## Sr$_{2}$Pt$_{3}$Ga$_{4}$Ge (P$\bar{4}$m2)
r2SCAN results
mean Sr Bader volume: 18.1 Å^3
mean Pt Bader volume: 26.9 Å^3
mean Ga Bader volume: 15.7 Å^3
mean Ge Bader volume: 21.4 Å^3

## W2MoMn5B2 (P4/mbm)
r2SCAN results
mean W Bader volume: 15.4 Å^3
mean Mo Bader volume: 14.6 Å^3
mean Mn Bader volume: 10.3 Å^3
mean B Bader volume: 9.0 Å^3

## Cs$_{2}$Th$_{2}$Se$_{5}$ (Cmce)
r2SCAN+rVV10 results
mean Cs Bader volume: 38.3 Å^3
mean Th Bader volume: 21.5 Å^3
mean Se Bader volume: 34.2 Å^3

## Rb3PaGe2O8 (P-3m1)
r2SCAN results
mean Rb Bader volume: 26.5 Å^3
mean Pa Bader volume: 15.6 Å^3
mean Ge Bader volume: 8.0 Å^3
mean O Bader volume: 17.7 Å^3

## Nb$_{10}$Si$_{3}$B$_{3}$ (Fmm2)
r2SCAN results
mean Nb Bader volume: 14.8 Å^3
mean Si Bader volume: 17.5 Å^3
mean B Bader volume: 11.7 Å^3

## Sc6Si2SeS3 (C2/m)
r2SCAN results
mean Sc Bader volume: 11.1 Å^3
mean Si Bader volume: 28.8 Å^3
mean Se Bader volume: 28.1 Å^3
mean S Bader volume: 25.9 Å^3

## Sr$_{3}$Mg$_{2}$Au$_{3}$In (Amm2)
r2SCAN results
mean Sr Bader volume: 20.0 Å^3
mean Mg Bader volume: 10.7 Å^3
mean Au Bader volume: 41.7 Å^3
mean In Bader volume: 30.9 Å^3

## KSr2NpCl8 (P2/m)
r2SCAN+U results
mean K Bader volume: 21.3 Å^3
mean Sr Bader volume: 19.6 Å^3
mean Np Bader volume: 21.4 Å^3
mean Cl Bader volume: 37.6 Å^3